Simulation summary

Formula, Space group, Case, Functional, Surface energy γ [J/m²]
Zr5W3Re4Si6, Amm2, (110) surface, r²SCAN, 2.78
Ac3BC2N, P2/m, (001) surface, r²SCAN, 0.75
(1 1 0)-oriented orthorhombic lead pyrotantalate surface, Cmc2_1, -, r2SCAN+rVV10, 0.96
(0 1 0)-oriented monoclinic I6 In6 Pb11 Sn1 Te12 surface, Cm, -, r2SCAN+rVV10, 0.45
(1 1 -3)-oriented monoclinic Ba2 Ga3 Se6 Te2 Tl1 surface, P2/m, -, r²SCAN, 0.31
(1 0 0)-oriented tetragonal As3 B1 Ga2 surface, P4_2/mnm, -, r²SCAN, 0.50
(0 0 1)-oriented monoclinic Ag1 Ba3 Cu5 Li1 surface, P2_1/m, -, r²SCAN, 0.34
(0 0 1)-oriented stannite-type copper zinc germanium sulfide surface, -, -, r²SCAN, 0.49